crystal  case  functional  remark  total energy minus the combined energy of 0.625 SrTiO$_{3}$ and 0.375 SrHfO$_{3}$, each in the perovskite structure [meV per formula unit]
perovskite SrTiO3 with 3 Hf for Ti in 8 formula units  one quasi-random cell, stress-free  PBEsol  not checked against measurements  65.1